First-principles data

DFT (r2SCAN) predicts that tetragonal Ca₄RhAu (#123) has a real dielectric function ε_1(633 nm) of -11 and an imaginary permittivity ε″ at 633 nm of 15.
DFT (r2SCAN) predicts that tetragonal Co₄InGe₆ (#121) has an average atomic basin volume of cobalt from Bader analysis of 12.3 Å3, an average atomic basin volume of indium from Bader analysis of 17.1 Å3 and an average atomic basin volume of germanium from Bader analysis of 16.3 Å3.
hybrid DFT (HSE06) gives Ba4Ta2WO12 (R3m) a theoretical direct gap E_g^dir of 4.35 eV, a theoretical energy gap including spin-orbit interaction of 4.26 eV and a theoretical lowest direct bandgap including spin-orbit interaction of 4.26 eV.
DFT (r2SCAN) predicts that cubic ScMnZn₄ (#216) has an unscreened intraband plasma energy of 2.73 eV, a position of the lowest plasmon resonance of 13.40 eV, a −ε_1/ε_2 at 633 nm of 0.45, an α_s (opaque sample) of 38 %, a luminous transmittance of a 10 nm thick film of 27 % and an average interband ε₂ between 800 and 2500 nm of 49.